Calculated properties

Formula & System & Method & Remark & Shortest bond length Cu-Cu [Å] & Longest bond length Cu-Cu [Å] & Bond length Cu-Xe (to the adsorbate) [Å] \\
\hline
bare Cu(100) & surface Cu atom (bonded to 8 Cu, and to Xe of the adsorbate; level with the adsorbate-free surface's top heavy atom) beside reacted XeF2 (split into Xe (on Cu) and 2 × F (on Cu)), coverage 0.99 per nm² & r2SCAN+rVV10 & other products may be lower & 2.46 & 2.56 & 3.10 \\